First-principles data

With HSE06, we obtain for YInS2 (R-3m) a theoretical band-gap energy of 1.51 eV. Calculations on the (10-11) surface of AlB2-type BaGa2 (P6/mmm) with PBE yield a work function of 2.97 eV. With r²SCAN+rVV10, we obtain for ZnMo2S7 (P-421m) a crystal density of 2.87 g cm⁻³, a formation energy with respect to competing phases of 389 meV atom⁻¹ and an energy of cohesion of 3.92 eV per atom. Calculations on Ta-doped MoSe$_{2}$ (10^20 cm⁻³) grown at 1050 °C with an anion share of 0.3 with VASP (PBEsol) (remark: an upper limit) yield a log10 of the compensating charge concentration in cm⁻³ of 12.